{"formula": "Mn2MgB6", "sg": "#71", "xc": "DFT (r2SCAN)", "d_NN(B–B) [Å]": 1.71, "closest Mn–B contact distance [Å]": 2.08, "closest Mg–B contact distance [Å]": 2.78}